Calculations on La3Zn3Al (C2/m) with DFT-r2SCAN yield a reflectivity (450 nm) of 60 %, a reflectivity (550 nm) of 62 %, a reflectivity (633 nm) of 60 % and a reflectivity (650 nm) of 60 %.
With DFT-r2SCAN, we obtain for tetragonal Ga3GePt4Y2 (P-4m2) a reflectivity (450 nm) of 43 %, a reflectivity (550 nm) of 57 %, a reflectivity (633 nm) of 59 % and a reflectivity (650 nm) of 59 %.
Calculations on hexagonal LaMg2Zn3 (P6/mmm) with DFT-r2SCAN yield a reflectivity (450 nm) of 59 %, a reflectivity (550 nm) of 71 %, a reflectivity (633 nm) of 69 % and a reflectivity (650 nm) of 68 %.
With DFT-r2SCAN, we obtain for D022-Al3Mg (I4/mmm) a reflectivity (450 nm) of 88 %, a reflectivity (550 nm) of 86 %, a reflectivity (633 nm) of 84 % and a reflectivity (650 nm) of 81 %.
With DFT-r2SCAN, we obtain for Pd2Pt8Sb (C2/m) a reflectivity (450 nm) of 62 %, a reflectivity (550 nm) of 68 %, a reflectivity (633 nm) of 69 % and a reflectivity (650 nm) of 70 %.
With DFT-r2SCAN, we obtain for tetragonal Mn2RuV3 (P4/mmm) a reflectivity (450 nm) of 51 %, a reflectivity (550 nm) of 53 %, a reflectivity (633 nm) of 55 % and a reflectivity (650 nm) of 55 %.
Calculations on tetragonal Au4GeLa2Zn3 (P-4m2) with DFT-r2SCAN yield a reflectivity (450 nm) of 57 %, a reflectivity (550 nm) of 64 %, a reflectivity (633 nm) of 64 % and a reflectivity (650 nm) of 63 %.
Calculations on orthorhombic Ba3Bi4Pd4 (Pmmm) with r2SCAN+rVV10 yield a reflectivity (450 nm) of 41 %, a reflectivity (550 nm) of 42 %, a reflectivity (633 nm) of 41 % and a reflectivity (650 nm) of 40 %.
Calculations on tetragonal B2CrRu5Sc2 (P4/mbm) with DFT-r2SCAN yield a reflectivity (450 nm) of 56 %, a reflectivity (550 nm) of 59 %, a reflectivity (633 nm) of 61 % and a reflectivity (650 nm) of 61 %.
With DFT-r2SCAN, we obtain for monoclinic Ag3Ga2In2 (C2/m) a reflectivity (450 nm) of 76 %, a reflectivity (550 nm) of 74 %, a reflectivity (633 nm) of 75 % and a reflectivity (650 nm) of 74 %.
Calculations on hexagonal AuInMg (P-62m) with DFT-r2SCAN yield a reflectivity (450 nm) of 76 %, a reflectivity (550 nm) of 74 %, a reflectivity (633 nm) of 76 % and a reflectivity (650 nm) of 77 %.
Calculations on RhPt2Cu (I4/mmm) with DFT-r2SCAN yield a reflectivity (450 nm) of 69 %, a reflectivity (550 nm) of 73 %, a reflectivity (633 nm) of 75 % and a reflectivity (650 nm) of 76 %.